First-principles data

Task: estimate the HSE06 result for a rhombohedral CGaZr2(11-20) slab (space group R3m) (4.9-Å-thick slab).
Answer: calculated band gap 0.0 eV

Q: What does HSE06+D3(BJ) give for monoclinic Br6MgSc2 (space group C2/m) (remark: doubtful: it includes the strain energy of another functional's geometry)?
A: The formation energy is -1.9 eV per atom.